{"formula": "triclinic C22H20F12HgN4P2", "sg": "No. 2", "xc": "r2SCAN+SOC", "SOC-induced valence-band spin splitting [meV]": 0.00, "α (VB spin splitting) [eV Å]": 0.00, "conduction-band spin splitting [meV]": 0.00, "conduction band spin splitting parameter αc [eV Å]": 0.00}
{"formula": "triclinic C12H17Cl2N2O3Re", "sg": "No. 1", "xc": "r2SCAN+SOC", "SOC-induced valence-band spin splitting [meV]": 0.00, "conduction-band spin splitting [meV]": 0.00}
{"formula": "C6H11N3", "sg": "C2/c", "xc": "r2SCAN+SOC", "SOC-induced valence-band spin splitting [meV]": 0.00, "α (VB spin splitting) [eV Å]": 0.00, "conduction-band spin splitting [meV]": 0.00, "conduction band spin splitting parameter αc [eV Å]": 0.00}
{"formula": "orthorhombic K3SnIrCl8", "sg": "No. 31", "xc": "r2SCAN+SOC", "SOC-induced valence-band spin splitting [meV]": 4, "α (VB spin splitting) [eV Å]": 0.06, "conduction-band spin splitting [meV]": 6, "conduction band spin splitting parameter αc [eV Å]": 0.10}
{"formula": "rhombohedral Pb3(AsO4)2", "sg": "No. 166", "xc": "r2SCAN+SOC", "SOC-induced valence-band spin splitting [meV]": 0.00, "α (VB spin splitting) [eV Å]": 0.00, "conduction-band spin splitting [meV]": 0.00, "conduction band spin splitting parameter αc [eV Å]": 0.00}
{"formula": "BaSrMgP2", "sg": "Cmc21", "xc": "r2SCAN+SOC", "SOC-induced valence-band spin splitting [meV]": 0.00, "α (VB spin splitting) [eV Å]": 0.13, "conduction-band spin splitting [meV]": 0.00}
{"formula": "rhombohedral Na3PdRh3S8", "sg": "No. 166", "xc": "r2SCAN+SOC", "SOC-induced valence-band spin splitting [meV]": 0.00, "α (VB spin splitting) [eV Å]": 0.00, "conduction-band spin splitting [meV]": 0.00, "conduction band spin splitting parameter αc [eV Å]": 0.00}
{"formula": "KNaWO2F4", "sg": "P4/nmm", "xc": "r2SCAN+SOC", "SOC-induced valence-band spin splitting [meV]": 0.00, "α (VB spin splitting) [eV Å]": 0.00, "conduction-band spin splitting [meV]": 0.00, "conduction band spin splitting parameter αc [eV Å]": 0.00}